Relaxed structures from a DFT study of interstitial H at the Sb core of the 30° Shockley partial in GaSb (F-43m)

They can include metastable forms and reference structures, such as a clean host or a free molecule. Learned potentials proposed many of the starting structures, and made any amorphous part.

The defect in the dipole's cell (Ga288HSb288, charge -1), relaxed in r2SCAN:
577
Lattice="23.1983 -21.2788 1.0439 21.9976 21.2788 -0.9209 0 0 17.3492" pbc="T T T"
Sb 13.516 10.177 -0.388
Ga 31.079 11.069 -0.312
Sb 18.606 6.635 -0.199
Sb 26.132 6.625 -0.165
Ga 21.116 7.511 -0.164
Ga 28.627 7.506 -0.223
Sb 21.088 10.166 -0.177
Sb 28.595 10.157 -0.227
Ga 23.594 11.047 -0.171
Ga 16.042 11.052 -0.249
Sb 16.068 13.716 -0.219
Ga 26.096 14.59 -0.162
Ga 18.673 3.98 -0.129
Ga 26.204 3.972 -0.108
Sb 23.595 13.703 -0.132
Ga 18.591 14.594 -0.144
Sb 26.12 17.245 -0.08
Sb 18.652 17.252 -0.055
Ga 16.459 0.444 0.048
Ga 23.842 0.431 0.045
Ga 21.173 18.152 -0.025
Sb 14.015 -0.486 0.14
Ga 14.04 -3.15 0.297
Ga 29.064 -3.097 0.263
Sb 31.692 -7.503 0.435
Sb 34.226 -3.876 0.433
Ga 11.614 -6.829 0.491
Ga 34.21 -6.563 0.535
Sb 11.628 -4.216 0.507
Sb 9.081 -7.58 0.643
Ga 6.612 -3.132 0.779
Ga 36.773 -3.035 0.929
Sb 6.641 -0.456 0.96
Ga 4.205 0.478 1.052
Sb 44.567 -0.459 1.182
Ga 42.1 0.448 1.246
Sb 4.567 3.119 1.314
Sb 36.933 -0.39 1.405
Ga 7.129 3.976 1.399
Sb 7.182 6.641 1.491
Ga 37.317 4.056 1.623
Sb 37.356 6.694 1.659
Ga 9.719 7.495 1.696
Sb 12.364 3.04 1.832
Sb 34.831 3.221 1.825
Ga 32.362 7.564 1.797
Sb 32.345 10.201 1.825
Ga 12.256 11.096 1.753
Ga 14.871 3.97 1.948
Sb 14.813 6.631 1.862
Sb 29.888 6.634 1.936
Sb 17.312 10.175 1.934
Sb 10.36 -0.682 2.037
Ga 29.947 3.979 2.004
Sb 22.378 6.626 2.013
Ga 17.33 7.515 1.955
Ga 24.879 7.507 2.005
Sb 24.846 10.16 1.994
Ga 27.345 11.04 1.951
Ga 19.828 11.052 1.989
Sb 19.839 13.71 2.028
Sb 27.336 13.691 1.986
Ga 22.35 14.595 2.048
Sb 32.518 -0.435 2.131
Sb 19.949 3.092 2.063
Sb 27.463 3.087 2.065
Ga 22.448 3.973 2.074
Sb 22.396 17.252 2.136
Ga 24.902 18.151 2.115
Sb 25.132 -0.455 2.211
Ga 20.124 0.442 2.226
Ga 27.622 0.434 2.168
Sb 17.65 -0.455 2.256
Ga 12.738 0.43 2.255
Sb 20.258 -18.166 2.383
Ga 22.763 -17.265 2.353
Sb 22.832 -14.61 2.432
Ga 25.344 -13.724 2.445
Ga 22.832 -6.642 2.44
Sb 22.773 -3.988 2.369
Ga 17.765 -3.109 2.384
Ga 25.274 -3.107 2.374
Ga 17.85 -13.709 2.494
Sb 17.855 -11.06 2.52
Sb 25.369 -11.066 2.475
Ga 20.354 -10.177 2.473
Ga 27.885 -10.189 2.527
Sb 20.331 -7.525 2.455
Sb 27.877 -7.529 2.496
Ga 15.326 -6.669 2.524
Sb 15.288 -4.017 2.466
Sb 30.352 -3.98 2.477
Ga 32.861 -3.053 2.529
Ga 12.862 -10.246 2.645
Ga 30.393 -6.64 2.577
Ga 10.347 -3.278 2.622
Sb 32.942 -11.101 2.687
Sb 12.857 -7.615 2.661
Sb 35.476 -7.502 2.739
Ga 34.808 0.708 2.659
Ga 7.832 -6.707 2.832
Sb 7.843 -4.065 2.898
Ga 38.009 -6.654 2.982
Ga 8.081 0.428 3.039
Sb 38.062 -3.993 3.071
Ga 40.611 -3.128 3.169
Sb 3.013 -0.458 3.209
Ga 0.549 0.456 3.28
Sb 40.881 -0.473 3.404
Ga 38.417 0.393 3.506
Sb 8.44 3.05 3.553
Sb 38.537 3.085 3.734
Ga 36.113 7.564 3.848
Ga 11.01 3.877 3.93
Sb 10.997 6.57 3.896
Sb 13.518 10.179 3.95
Ga 33.626 4.174 3.986
Sb 33.591 6.781 3.98
Ga 13.517 7.5 4.004
Ga 31.095 11.057 4.019
Sb 18.604 6.633 4.14
Ga 28.636 7.518 4.111
Sb 28.6 10.168 4.109
Ga 16.04 11.061 4.09
Sb 16.06 13.728 4.123
Sb 16.164 3.088 4.158
Sb 31.209 3.093 4.157
Ga 18.672 3.977 4.211
Ga 26.204 3.97 4.229
Sb 26.142 6.625 4.17
Ga 21.114 7.511 4.174
Sb 21.09 10.167 4.159
Ga 23.597 11.051 4.166
Sb 23.604 13.707 4.203
Ga 18.584 14.597 4.201
Ga 26.108 14.596 4.171
Sb 26.153 17.252 4.249
Ga 31.276 0.411 4.31
Sb 23.714 3.087 4.255
Sb 18.638 17.255 4.298
Ga 21.159 18.152 4.322
Sb 28.807 -0.455 4.392
Sb 21.391 -0.449 4.399
Ga 16.36 0.441 4.389
Ga 23.877 0.435 4.373
Sb 23.995 -18.161 4.514
Ga 26.521 -17.262 4.534
Ga 21.51 -3.102 4.527
Sb 13.888 -0.48 4.482
Ga 19.02 -17.272 4.573
Sb 19.084 -14.614 4.645
Sb 26.595 -14.606 4.617
Ga 21.584 -13.725 4.61
Sb 21.6 -11.067 4.64
Ga 24.107 -10.184 4.64
Sb 24.09 -7.528 4.619
Ga 26.6 -6.651 4.649
Ga 19.077 -6.643 4.624
Sb 19.02 -3.99 4.56
Sb 26.544 -3.996 4.568
Ga 14.024 -3.137 4.627
Ga 29.049 -3.1 4.609
Ga 29.125 -13.737 4.694
Sb 29.159 -11.069 4.709
Ga 16.606 -10.179 4.699
Sb 16.584 -7.531 4.688
Sb 14.12 -11.082 4.798
Ga 31.684 -10.184 4.829
Sb 31.697 -7.505 4.77
Ga 11.58 -6.712 4.812
Sb 11.563 -4.07 4.818
Sb 34.244 -3.881 4.767
Ga 34.218 -6.567 4.869
Sb 9.082 -7.578 4.977
Ga 6.657 -3.125 5.107
H 10.024 -0.653 5.087
Ga 36.814 -3.081 5.246
Sb 6.816 -0.457 5.235
Ga 34.896 0.702 5.173
Ga 4.343 0.457 5.335
Sb 44.504 -0.458 5.56
Ga 42.028 0.447 5.637
Sb 4.59 3.109 5.64
Sb 37.177 -0.463 5.691
Ga 7.152 3.95 5.726
Sb 7.195 6.623 5.817
Ga 37.344 4.061 5.918
Sb 37.365 6.698 5.992
Ga 9.726 7.487 6.029
Sb 34.874 3.2 6.074
Ga 12.256 11.095 6.091
Sb 12.355 3.043 6.185
Sb 14.811 6.631 6.203
Ga 32.355 7.582 6.183
Sb 32.342 10.218 6.187
Ga 14.866 3.969 6.291
Ga 29.939 3.988 6.304
Sb 22.379 6.626 6.35
Sb 29.882 6.643 6.276
Ga 17.329 7.515 6.292
Ga 24.88 7.506 6.338
Sb 17.313 10.174 6.268
Sb 24.845 10.159 6.33
Ga 27.344 11.039 6.289
Ga 19.83 11.05 6.326
Sb 27.333 13.688 6.327
Sb 32.745 -0.378 6.411
Sb 19.948 3.093 6.402
Sb 27.457 3.09 6.406
Ga 22.447 3.972 6.413
Sb 19.848 13.707 6.362
Ga 22.358 14.596 6.381
Ga 24.923 18.155 6.44
Ga 20.115 0.442 6.544
Ga 27.573 0.436 6.55
Sb 22.414 17.252 6.464
Sb 17.635 -0.45 6.567
Sb 25.096 -0.457 6.577
Sb 20.246 -18.166 6.727
Ga 22.756 -17.267 6.696
Sb 22.766 -3.988 6.713
Ga 17.753 -3.103 6.716
Ga 25.266 -3.108 6.715
Ga 12.695 0.438 6.663
Sb 22.829 -14.61 6.772
Ga 17.856 -13.703 6.827
Ga 25.341 -13.72 6.787
Sb 25.371 -11.062 6.812
Ga 20.353 -10.174 6.814
Sb 20.327 -7.522 6.799
Sb 27.888 -7.521 6.831
Ga 22.827 -6.642 6.781
Sb 15.273 -4.003 6.8
Sb 30.376 -3.959 6.808
Sb 10.304 -0.671 6.8
Sb 17.855 -11.054 6.86
Ga 27.89 -10.183 6.864
Ga 15.318 -6.655 6.857
Ga 30.407 -6.625 6.909
Ga 32.89 -3.015 6.851
Sb 32.944 -11.108 7.023
Ga 12.852 -10.211 6.97
Sb 12.838 -7.573 6.968
Sb 35.471 -7.503 7.081
Ga 10.338 -3.294 7.057
Ga 7.825 -6.708 7.169
Ga 38.001 -6.651 7.334
Sb 7.829 -4.071 7.252
Sb 38.044 -3.987 7.439
Ga 40.587 -3.116 7.52
Sb 3.09 -0.455 7.495
Ga 8.003 0.434 7.512
Ga 0.622 0.453 7.576
Sb 40.762 -0.452 7.799
Ga 38.277 0.483 7.943
Sb 8.425 3.058 7.913
Sb 38.51 3.142 8.085
Sb 10.993 6.567 8.236
Ga 36.111 7.567 8.181
Ga 11.002 3.873 8.29
Ga 33.641 4.012 8.296
Sb 33.626 6.669 8.304
Ga 13.512 7.499 8.343
Sb 13.518 10.178 8.287
Sb 28.598 10.165 8.448
Ga 16.044 11.054 8.426
Ga 31.08 11.087 8.36
Sb 16.164 3.088 8.499
Sb 31.175 3.122 8.483
Ga 18.666 3.981 8.549
Sb 18.606 6.637 8.477
Sb 26.133 6.628 8.51
Ga 21.116 7.513 8.512
Ga 28.627 7.513 8.452
Sb 21.09 10.169 8.499
Ga 23.597 11.051 8.504
Sb 16.071 13.718 8.456
Sb 23.601 13.708 8.542
Ga 18.594 14.595 8.532
Ga 26.103 14.598 8.511
Ga 31.403 0.478 8.553
Sb 23.71 3.086 8.596
Ga 26.202 3.974 8.568
Sb 18.659 17.253 8.62
Sb 26.143 17.253 8.591
Sb 21.34 -0.45 8.747
Sb 28.912 -0.446 8.688
Ga 16.393 0.441 8.727
Ga 23.828 0.433 8.726
Ga 21.182 18.152 8.65
Sb 24.012 -18.163 8.843
Sb 13.934 -0.455 8.848
Ga 19.018 -17.268 8.917
Ga 26.537 -17.268 8.862
Sb 26.604 -14.61 8.948
Ga 21.583 -13.724 8.949
Sb 18.999 -3.985 8.899
Sb 26.555 -3.987 8.901
Ga 21.493 -3.102 8.866
Ga 29.065 -3.096 8.938
Sb 19.08 -14.61 8.984
Ga 29.134 -13.746 9.021
Sb 21.604 -11.066 8.977
Sb 29.161 -11.076 9.042
Ga 16.594 -10.178 9.037
Ga 24.111 -10.182 8.978
Sb 16.565 -7.527 9.028
Sb 24.097 -7.525 8.955
Ga 19.06 -6.639 8.963
Ga 26.608 -6.645 8.982
Ga 14.011 -3.115 8.962
Sb 14.098 -11.064 9.133
Sb 31.693 -7.506 9.108
Sb 34.227 -3.878 9.107
Ga 31.684 -10.185 9.163
Ga 11.598 -6.733 9.161
Ga 34.21 -6.565 9.209
Sb 11.581 -4.111 9.208
Sb 9.084 -7.559 9.316
Ga 6.64 -3.117 9.459
Ga 36.773 -3.037 9.604
Sb 6.746 -0.451 9.672
Ga 4.289 0.455 9.699
Sb 44.585 -0.46 9.863
Ga 42.114 0.446 9.925
Sb 4.579 3.107 9.982
Sb 36.932 -0.391 10.081
Ga 7.139 3.964 10.069
Sb 7.189 6.633 10.16
Ga 37.317 4.056 10.296
Sb 37.356 6.694 10.331
Ga 9.723 7.492 10.366
Ga 12.257 11.095 10.428
Sb 12.352 3.015 10.525
Sb 34.832 3.222 10.499
Sb 14.809 6.628 10.539
Ga 32.362 7.573 10.471
Sb 32.342 10.212 10.498
Sb 10.231 -0.628 10.571
Ga 14.848 3.964 10.627
Sb 29.889 6.639 10.61
Ga 17.325 7.514 10.63
Sb 17.312 10.175 10.609
Ga 27.344 11.045 10.626
Sb 19.94 3.091 10.74
Sb 27.464 3.09 10.739
Ga 29.948 3.984 10.678
Sb 22.375 6.625 10.689
Ga 24.876 7.507 10.68
Sb 24.846 10.16 10.669
Ga 19.828 11.053 10.664
Sb 19.844 13.712 10.703
Sb 27.338 13.695 10.661
Ga 22.356 14.599 10.721
Sb 32.519 -0.436 10.804
Ga 27.623 0.436 10.841
Ga 22.441 3.971 10.751
Sb 22.41 17.256 10.81
Ga 24.92 18.157 10.786
Sb 25.132 -0.455 10.883
Sb 17.59 -0.447 10.946
Ga 20.079 0.44 10.908
Ga 22.769 -17.269 11.026
Sb 22.77 -3.987 11.042
Ga 25.272 -3.107 11.047
Ga 12.579 0.38 10.988
Sb 20.263 -18.167 11.057
Sb 22.836 -14.613 11.105
Ga 25.348 -13.727 11.119
Sb 25.371 -11.069 11.148
Ga 20.353 -10.175 11.146
Sb 20.329 -7.523 11.127
Ga 22.831 -6.641 11.113
Sb 15.254 -3.991 11.143
Ga 17.739 -3.099 11.064
Ga 17.85 -13.706 11.168
Sb 17.854 -11.057 11.192
Ga 27.888 -10.191 11.196
Sb 27.879 -7.531 11.168
Ga 15.306 -6.644 11.202
Ga 30.394 -6.641 11.249
Sb 30.353 -3.981 11.15
Ga 32.862 -3.054 11.203
Ga 12.845 -10.194 11.324
Sb 12.822 -7.55 11.344
Ga 34.807 0.708 11.333
Sb 32.944 -11.104 11.36
Sb 35.477 -7.503 11.414
Ga 10.316 -3.111 11.354
Ga 7.832 -6.697 11.508
Sb 7.858 -4.061 11.58
Ga 38.01 -6.654 11.657
Sb 38.064 -3.993 11.745
Ga 40.614 -3.128 11.842
Ga 8.197 0.415 11.835
Sb 3.074 -0.453 11.876
Ga 0.596 0.451 11.953
Sb 40.883 -0.473 12.077
Ga 38.419 0.392 12.179
Sb 8.421 3.063 12.247
Sb 38.54 3.083 12.406
Ga 36.111 7.569 12.514
Ga 10.983 3.884 12.599
Sb 10.996 6.575 12.573
Sb 13.518 10.18 12.626
Ga 33.626 4.175 12.658
Sb 33.591 6.783 12.652
Ga 13.514 7.5 12.679
Ga 31.096 11.06 12.696
Sb 16.148 3.082 12.834
Sb 31.21 3.094 12.83
Sb 18.598 6.628 12.815
Sb 26.142 6.626 12.844
Ga 21.109 7.508 12.85
Ga 28.636 7.521 12.785
Sb 21.087 10.165 12.834
Sb 28.6 10.171 12.783
Ga 23.595 11.05 12.841
Ga 16.04 11.061 12.765
Sb 16.061 13.728 12.798
Ga 26.108 14.597 12.847
Sb 23.713 3.087 12.929
Ga 18.659 3.971 12.889
Ga 26.204 3.971 12.903
Sb 23.604 13.707 12.878
Ga 18.586 14.597 12.875
Sb 26.153 17.254 12.93
Ga 23.873 0.435 13.042
Ga 31.277 0.411 12.982
Sb 18.641 17.256 12.971
Ga 21.163 18.153 12.992
Sb 28.809 -0.456 13.063
Sb 21.387 -0.45 13.062
Ga 16.287 0.435 13.101
Sb 24.005 -18.163 13.186
Ga 19.023 -17.273 13.245
Ga 26.53 -17.268 13.201
Sb 19.014 -3.99 13.227
Sb 26.545 -3.998 13.239
Ga 21.505 -3.102 13.199
Sb 13.793 -0.477 13.215
Sb 19.086 -14.615 13.316
Sb 26.601 -14.61 13.29
Ga 21.587 -13.726 13.282
Sb 21.602 -11.069 13.311
Ga 24.109 -10.185 13.312
Sb 24.091 -7.529 13.291
Ga 26.601 -6.653 13.32
Ga 19.073 -6.642 13.295
Ga 14.001 -3.122 13.324
Ga 29.05 -3.101 13.281
Ga 29.127 -13.733 13.358
Sb 29.159 -11.066 13.38
Ga 16.604 -10.175 13.369
Sb 16.579 -7.527 13.353
Sb 31.698 -7.504 13.444
Sb 34.245 -3.881 13.441
Sb 14.116 -11.075 13.457
Ga 31.685 -10.183 13.501
Ga 11.552 -6.644 13.52
Ga 34.218 -6.567 13.543
Sb 11.517 -3.984 13.539
Sb 9.078 -7.574 13.655
Ga 6.663 -3.141 13.786
Ga 34.894 0.702 13.845
Ga 36.814 -3.081 13.919
Sb 6.86 -0.475 13.95
Ga 4.382 0.455 14.034
Sb 44.516 -0.457 14.222
Ga 42.037 0.447 14.305
Sb 4.592 3.113 14.317
Sb 37.175 -0.462 14.363
Ga 7.137 3.99 14.39
Sb 7.189 6.651 14.494
Ga 37.344 4.06 14.587
Sb 34.874 3.2 14.747
Sb 37.366 6.696 14.656
Ga 9.724 7.499 14.701
Ga 12.256 11.098 14.765
Sb 12.314 3.018 14.861
Sb 14.797 6.614 14.879
Sb 29.882 6.641 14.949
Ga 32.356 7.577 14.857
Sb 17.308 10.166 14.942
Sb 32.342 10.212 14.86
Ga 14.839 3.944 14.965
Ga 29.939 3.986 14.977
Sb 22.378 6.625 15.023
Ga 17.318 7.503 14.967
Ga 24.879 7.504 15.012
Sb 24.844 10.157 15.005
Ga 19.825 11.045 15
Ga 27.342 11.036 14.965
Sb 19.844 13.703 15.036
Sb 27.329 13.685 15.005
Sb 32.745 -0.378 15.085
Sb 19.949 3.09 15.073
Sb 27.458 3.088 15.078
Ga 22.448 3.971 15.087
Ga 22.355 14.594 15.055
Sb 22.407 17.251 15.139
Ga 24.914 18.156 15.115
Sb 17.65 -0.458 15.228
Sb 25.1 -0.459 15.243
Ga 20.126 0.44 15.211
Ga 27.576 0.434 15.22
Sb 20.249 -18.166 15.4
Ga 22.759 -17.267 15.367
Sb 22.831 -14.61 15.445
Sb 22.768 -3.99 15.381
Ga 17.759 -3.11 15.391
Ga 25.269 -3.11 15.386
Ga 12.562 0.407 15.428
Ga 17.858 -13.705 15.497
Ga 25.343 -13.721 15.457
Sb 17.857 -11.056 15.527
Sb 25.372 -11.062 15.485
Ga 20.355 -10.176 15.484
Ga 27.89 -10.183 15.537
Sb 20.33 -7.525 15.466
Sb 27.888 -7.52 15.505
Ga 15.324 -6.666 15.531
Ga 22.83 -6.644 15.452
Sb 15.281 -4.016 15.469
Sb 30.376 -3.958 15.482
Ga 32.89 -3.014 15.525
Ga 12.854 -10.224 15.634
Sb 12.843 -7.588 15.625
Ga 30.407 -6.625 15.583
Sb 32.944 -11.099 15.699
Sb 35.472 -7.5 15.756
Ga 7.824 -6.721 15.847
Ga 10.312 -3.26 15.814
Sb 7.82 -4.084 15.939
Ga 38.002 -6.649 16.008
Sb 38.043 -3.985 16.112
Ga 40.587 -3.115 16.192
Sb 3.079 -0.452 16.169
Ga 0.611 0.456 16.249
Ga 7.928 0.468 16.206
Sb 10.287 -0.672 16.446
Sb 40.76 -0.45 16.465
Ga 38.276 0.486 16.613
Sb 8.39 3.084 16.58
Sb 38.509 3.145 16.757
Ga 36.115 7.553 16.849
Ga 10.977 3.887 16.949
Sb 10.985 6.576 16.912
Ga 33.641 4.008 16.97
Sb 33.627 6.663 16.977
Ga 13.509 7.497 17.017
Ga 31.402 0.477 17.228
Sb 16.171 3.083 17.167
Sb 31.175 3.12 17.157
Sb 23.712 3.084 17.268
Sb 21.36 -0.453 17.41
Sb 28.91 -0.447 17.362
Sb 24.007 -18.161 17.519
Ga 26.53 -17.264 17.533
Ga 21.504 -3.105 17.538
Ga 19.018 -17.267 17.589
Sb 26.6 -14.607 17.623
Ga 21.582 -13.723 17.622
Sb 21.604 -11.066 17.65
Sb 24.097 -7.525 17.628
Ga 19.069 -6.647 17.634
Sb 19.014 -3.994 17.567
Sb 26.554 -3.988 17.575
Sb 19.079 -14.609 17.657
Ga 29.128 -13.735 17.7
Sb 29.158 -11.068 17.72
Ga 16.6 -10.191 17.708
Ga 24.111 -10.182 17.651
Sb 16.577 -7.541 17.695
Ga 26.608 -6.646 17.657
Sb 14.106 -11.083 17.794
Ga 31.682 -10.181 17.839
